Simulation summary

| Crystal | Symmetry | System | Functional | Remark | Result |
|---|---|---|---|---|---|
| V<sub>3</sub>Al<sub>2</sub>O | P4<sub>1</sub>32, No. 213 | - | DFT-r2SCAN | - | shear modulus G 109 GPa; Young's modulus E 260 GPa |
| CaZrTeO<sub>6</sub> | P312, No. 149 | - | DFT-r2SCAN | - | mass per unit volume 4.78 g/cm^3; energy above the convex hull of competing phases 49 meV/atom; E<sub>coh</sub> 5.52 eV per atom |
| In<sub>3</sub>GaSb<sub>4</sub> | I-42m, No. 121 | (102) surface | r²SCAN+rVV10 | - | surface formation energy 0.58 J m⁻² |
| Ag<sub>6</sub>In | R-3, No. 148 | - | DFT-r2SCAN | - | net magnetic moment μ 0.00 Bohr magnetons per atom |
| Ba<sub>4</sub>O<sub>3</sub> | R-3m, No. 166 | - | linear response in r²SCAN | - | electron-phonon mass enhancement parameter λ at the r2SCAN level, after any spin-orbit coupling correction 0.38 |
| GdCdSn | P-62m | (10-10) surface | DFT-r2SCAN | - | surface formation energy 0.85 J m⁻² |
| Sr2Si3O8 | P21/c | - | r²SCAN0 | without LO-TO splitting | top zone-centre optical mode 1204 cm^-1 |
| Pr<sub>2</sub>Ni | C2/m, No. 12 | (100) surface, non-spin-polarized | DFT-r2SCAN | - | electron work function 2.94 eV |
| WTe<sub>2</sub> (tungsten telluride) | R3m, No. 160 | - | r²SCAN+rVV10 | - | lattice contribution to the thermal conductivity along a at 300 K (Boltzmann transport, r2SCAN functional) 27.33 W m-1 K-1; κ<sub>ph</sub>(300 K) parallel to b from the Peierls–Boltzmann equation at the r²SCAN level 27.33 W m-1 K-1; c-axis κ<sub>lat</sub> at 300 K from first-principles Boltzmann transport (r²SCAN) 1.95 W m-1 K-1; phonon mean free path at 50% cumulative lattice thermal conductivity at 300 K (BTE, r2SCAN) 111.2 nm; lattice contribution to the thermal conductivity at 300 K (directional average, single isotope per element, r2SCAN + BTE) 19.37 W m-1 K-1; r2SCAN BTE 4ph share of heat-carrying phonon scattering at T = 300 K 3.4 % |
| cubic perovskite strontium cobaltite | Pm-3m, No. 221 | - | DFT-r2SCAN | - | heat of formation -1.94 eV per atom |
| Ba<sub>2</sub>Bi<sub>3</sub> | Immm, No. 71 | (101) surface | r²SCAN+rVV10 | - | surface formation energy 0.54 J m⁻² |
| ZnGaPS | R3m, No. 160 | - | r²SCAN's bands fitted to HSE06's (with spin-orbit coupling) | - | bandgap of the input band structure (HSE06 with SOC) 2.75 eV |
| Ti<sub>2</sub>SnO<sub>6</sub> | P-31m, No. 162 | - | r²SCANh | without LO-TO splitting | top zone-centre optical mode 761 cm^-1 |
| BaZn2(AsO4)2 | P21/c | - | DFT-HSE06 | - | net magnetic moment μ 0.00 Bohr magnetons per atom |
| InNbO<sub>4</sub> (indium niobate) | P2/c, No. 13 | - | r²SCANh | - | electronic dielectric constant 4.58; lowest Γ-point optical vibrational wavenumber 121 cm^-1; highest phonon frequency at Γ with the non-analytical term correction 841 cm^-1 |
| Sr<sub>2</sub>Cu<sub>6</sub>As<sub>5</sub> | I4/mmm, No. 139 | - | DFT-r2SCAN | - | cell volume per atom 17.8 Å3/atom |